DFT results

formula & space group & system & method & electron affinity [eV] & observed \\
\hline
monoclinic LiBiCl$_{4}$ & #12 & atomically thin sheet, layer count 2 & PBE+D3(BJ) & 4.56 & - \\
H2CuSO5 & P-1 & sheet, 1 layer & LDA+U & 6.07 & - \\
tetragonal SnS$_{2}$ & #122 & (110) surface plane, 7.8 Å thin film & WC & 4.89 & SnS2 (P-3m1): electron affinity = 4.16 eV (single crystal, 300 K, slight surface contamination, possible band bending, XPS and IPES) \\
rhombohedral SnGeSeTe & #160 & (11-20) surface plane, 6.3 Å thin film & DFT (PBEsol) & 4.22 & - \\